First-principles data

PBEsol gives N substituting for O (4-fold site) in monoclinic HfO2 (P21/c) (12.5% N) a M_tot per cell of 1 μ_B and a maximum atom-resolved spin moment of 0.240 μ_B.
r2SCAN gives Ge incorporated on the N sublattice in Ga2Al2NP3 (No. 5) (sublattice concentration 1/4) (remark: doubtful) a M_tot per cell of 0.333 μ_B and a maximum atom-resolved spin moment of 0.088 μ_B.
PBEsol gives F incorporated on the O sublattice (site 5 of 5) in Pb2HfTiO6 (No. 25) (8.33% F substitution) (remark: doubtful) a M_tot per cell of 0.165 μ_B and a maximum atom-resolved spin moment of 0.065 μ_B.
PBEsol gives Fe incorporated on the Ge sublattice in rutile GeO2 (No. 136) (25% Fe substitution) a M_tot per cell of 2.009 μ_B and a maximum atom-resolved spin moment of 1.491 μ_B.
PBE predicts that Sb substituting for Te in a sheet of MoTe2 (12.5% Sb) (remark: doubtful: the moment doesn't fit the electron count, so bands are partly filled on this k-mesh) has a M_tot per cell of 0.750 μ_B and a maximum atom-resolved spin moment of 0.144 μ_B.
WC predicts that Si incorporated on the P sublattice in a sheet of Fe2PCl (25% Si substitution) (remark: doubtful: differences from other cells or methods may come from unequal k-meshes, smearings or other settings) has a M_tot per cell of 16.94 μ_B and a maximum atom-resolved spin moment of 2.042 μ_B.
r2SCAN+rVV10 predicts that Pd incorporated on the Co sublattice in VCoSi (No. 216) (12.5% Pd substitution) (remark: doubtful) has a M_tot per cell of 0.259 μ_B and a maximum atom-resolved spin moment of 0.039 μ_B.
PBE+D3(BJ) predicts that Ge incorporated on the P sublattice in Al2NP (No. 8) (-2.25% biaxial strain in the (10-10) plane (indexed on the ordered cell), 1 in 8) (remark: doubtful) has a M_tot per cell of 0.475 μ_B and a maximum atom-resolved spin moment of 0.179 μ_B.
LDA predicts that a neutral Mn monovacancy in spinel MnGa2O4 (cell size N_atoms = 28) (remark: doubtful: the moment doesn't fit the electron count, so bands are partly filled on this k-mesh) has a M_tot per cell of 5.984 μ_B and a maximum atom-resolved spin moment of 4.532 μ_B.
r2SCAN+rVV10 predicts that a neutral Zr monovacancy in HfZr2Se6 (No. 164) (cell size N_atoms = 36) (remark: doubtful: the moment doesn't fit the electron count, so bands are partly filled on this k-mesh) has a M_tot per cell of 2.133 μ_B and a maximum atom-resolved spin moment of 0.251 μ_B.
PBEsol predicts that Sc incorporated on the Ca sublattice (site 1 of 2) in Ca3MnO4 (No. 12) (+0.5% biaxial strain in the (010) plane (cubic {110}), 8.33% Sc substitution) has a M_tot per cell of 19 μ_B and a maximum atom-resolved spin moment of 4.310 μ_B.
PBEsol gives a neutral As monovacancy in Mg2AsI (No. 156) (cell size N_atoms = 36) (remark: doubtful) a M_tot per cell of 0.247 μ_B and a maximum atom-resolved spin moment of 0.006 μ_B.